First-principles data

With r2SCAN meta-GGA, we obtain for TiBi2SrO6 in R3, no. 146 (remark: elastically unstable) an elastic tensor component C11 of 143 GPa, an elastic tensor component C12 of 138 GPa, an elastic tensor component C13 of 37.8 GPa, an elastic tensor component C33 of 78.4 GPa, an elastic tensor component C44 of 22.1 GPa and an elastic tensor component C14 of -6.3 GPa.
Calculations on VMg2BiO6 in Pnma, no. 62 with r2SCAN meta-GGA yield an elastic tensor component C44 of 41.8 GPa, an elastic tensor component C55 of 31.2 GPa and an elastic tensor component C66 of 29.3 GPa.